Compound  Space group  Method  Calculated energy gap [eV]
BeSi4O9  C2  HSEsol  7.55